DFT results

Formula; Symmetry; Functional; Result
La2Ni4AlSi3; P4mm; DFT-r2SCAN; "volumetric mass density 6.20 g/cm^3; energy above the lowest-energy combination of other phases 49 meV per atom; cohesive energy of the solid 5.11 eV/atom; density of states at the Fermi level 0.80 per eV per atom"
LaPd3S4; Pm-3n; DFT-r2SCAN; net magnetic moment μ 0.0 μB/atom
ScSbTe3; Pnma; r²SCAN+rVV10; mean atomic volume 32 A^3/atom
CdGaAlTe4; I-4; DFT-r2SCAN; B0 31 GPa
K2GeTeO6; Imma; DFT-r2SCAN; net magnetic moment μ 0.0 μB/atom
Ca4AsBr5; C2/m; DFT-r2SCAN; mean atomic volume 31 A^3/atom
HoTiSi; P4/nmm; DFT-r2SCAN; "shear modulus μ 61 GPa; modulus of elasticity in tension 151 GPa"
DyCu4Al8; I4/mmm; DFT-r2SCAN; "energy release (−ΔE) on reactive uptake of F2 10.80 eV per molecule; F2 mass uptake (step 1) 9.0 %"